{"formula": "rutile SnO2", "sg": "P42/mnm", "case": "Sn vacancy, charge -1, spin 1/2, about C1 symmetry, nucleus: Sn with 6 O at 2.04 to 2.09 Å, 4.13 Å from the atom with the most spin", "xc": "HSE06", "remark": "the state is in doubt; the isotropic part lacks core polarization", "isotropic component of the tin-119 hyperfine tensor [MHz]": 19.7, "anisotropic ¹¹⁹Sn hyperfine coupling constant b (A∥ = a + 2b) [MHz]": -1.61}